compound & symmetry & system & method & remark & result \\
\hline
the gas-phase dissociative electron attachment e⁻ + Ge(OH)(OiPr) → Ge(OH) + OiPr⁻ & - & - & B2GP-PLYP-D3(BJ)//ωB97X-D3(BJ) & not checked against measurements & 0 K thermochemical threshold energy 2.36 eV \\
single Cu adatom on fcc Co(100) & - & - & r²SCAN+rVV10 & this method missed its lab check on barriers & E$_{a}$ for hopping along the fast-diffusion direction 0.443 eV \\
the gas-phase dissociative ionization e⁻ + BFBr2 → BFBr + Br⁺ + 2 e⁻ & - & - & PBE0-D3(BJ)//ωB97X-D3(BJ) & not checked against measurements & 0 K thermochemical threshold energy 16.02 eV \\
low-density non-crystalline InGaZnO$_{4}$ (mass density 5.53 g/cm³) & - & O atom (bonded to 1 In, 1 Ga and 2 Zn; 3.39 Å from the defect) at an O vacancy (charge 0; the missing O was bonded to 2 In and 1 Ga; nearest metals In at 1.5 Å, In at 2.0 Å, Ga at 2.9 Å, Ga at 3.2 Å and In at 3.2 Å) & r2SCAN & such values missed their lab check; a learned potential made the glass & nuclear quadrupole coupling constant C_Q of ¹⁷O 2.71 MHz; electric field gradient asymmetry parameter 0.80 \\
bimolecular gas-phase exchange NbCl$_{5}$ + SiH$_{2}$I$_{2}$ → NbCl$_{4}$I + SiH$_{2}$ClI & - & - & ωB97X-D3(BJ) & - & d(Nb–I) of the new bond in the first product 2.60 Å; BO_Mayer(Nb–I) of the new bond in product 1 1.27; Hirshfeld charge q(Nb) in the first product 0.68 e; Si-Cl distance (new bond, second product) 2.04 Å; Mayer bond order between the newly bonded Si and Cl atoms in the second product 1.18; Hirshfeld (stockholder) charge on the second product's Si atom 0.30 e \\
wz-ZnO with a cation-site Mg concentration of 33.3% & - & (0001) thin film, in-plane biaxial strain 0%, one Zn$_{32}$Mg$_{16}$O$_{48}$ quasirandom supercell, homogeneous ferroelectric switching along the path through the planar h-BN-like configuration & r²SCAN+rVV10 & not checked against measurements & polarisation switching barrier 201.1 meV per formula unit; ΔE between final and initial polarization states, E$_{final}$ − E$_{initial}$, with dopants kept on their original sites -0.1 meV per formula unit \\
cyclo[CCH2CH2CHCHCHCH2CH] adsorbed on Rh(211) & - & - & optB88-vdW//rev-vdW-DF2 & the same calculation in rev-vdW-DF2 missed its lab check & formation energy relative to CH$_{4}$(g) and H$_{2}$(g) 6.13 eV \\
surface-hydroxylated m-HfO$_{2}$($\bar{1}$11) (2.3 OH_t and 2.3 OH_br per nm²) & - & surface O atom (bonded to 3 Hf, and to Sn of the adsorbate; 1.1 Å below the adsorbate-free surface's top heavy atom) beside reacted Sn(NMe2)4 (turned into C8H25N4Sn (with H from the slab, on Hf and O)), surface coverage 0.76 nm⁻² & r²SCAN ΔSCF on r²SCAN+rVV10 geometries & its lab check passed, but had no case like this; other products may be lower & binding energy E$_{b}$ of the oxygen 1s level with respect to the vacuum level of the surface without adsorbates (calibrated to one measured line) 535.27 eV; XPS chemical shift of O 1s from the substrate component 0.07 eV; initial-state contribution to the O 1s core-level shift relative to the substrate peak 0.17 eV; final-state contribution to the O 1s core-level shift relative to the substrate peak -0.10 eV \\
rutile (titanium dioxide) & - & O vacancy, charge 0, spin 1, about C1 symmetry, nucleus: Ti with 6 O at 2.00 to 2.03 Å, with the most spin & r²SCAN on HSE06 geometries & not checked against measurements & e²qQ/h of ⁴⁷Ti 17.7 MHz \\
the aqueous reaction CH3C(O)OOH + H16OSi10 (SMILES O[SiH]1[SiH]2[SiH2][SiH]3[SiH2][SiH]([SiH2]2)[SiH2][SiH]1[SiH2]3) → CH3COOH + H16O2Si10 (SMILES O[SiH]1O[SiH]2[SiH2][SiH]3[SiH2][SiH]([SiH2]2)[SiH2][SiH]1[SiH2]3) & - & undissociated molecules at 1 mol/L in pure water, no explicit solvent & DLPNO-CCSD(T)/CBS//B3LYP-D4 plus ωB97M-V/SMD solvation & checked against only a few measurements & Gibbs free energy change for the reaction at 25 °C -504.8 kJ mol⁻¹ \\
ZrNi$_{2}$Si$_{2}$ & #139 & after r2SCAN structural relaxation & PBEsol + Boltzmann transport with a constant mean free path & not checked against measurements & orbital contribution to the transverse MR ratio (3-axis avg., B·λ = 100 T·nm) 0.74 %; orbital contribution to the transverse MR ratio (3-axis avg., B·λ = 1000 T·nm) 25 %; orbital Δρ/ρ (B ∥ I, three-axis average, Bℓ = 100 T nm) 0.36 %; orbital Δρ/ρ (B ∥ I, three-axis average, Bℓ = 1000 T nm) 16 % \\
fault with a rigid-body translation of about [0.28 -0.32 0.39] originating from a 1/2[1 $\bar{1}$ 1] antiphase domain boundary on (2 3 1) in CsCl-structure IrAl & - & - & r2SCAN & it slid to another displacement vector as it relaxed & largest void radius, taken to atomic centers with no atomic radius subtracted 1.92 Å \\